{"formula": "CdZn5Te6", "sg": "R3", "xc": "DD-PBE0", "calculated widest DOS gap near the Fermi level EF [eV]": 1.864, "calculated energy separation between the highest filled and lowest empty states [eV]": 1.864}
{"formula": "SrSeO3", "sg": "Pnma", "case": "S substituting for Se, 1 in 8", "xc": "HSE06", "calculated widest DOS gap near the Fermi level EF [eV]": 5.073, "calculated energy separation between the highest filled and lowest empty states [eV]": 5.073}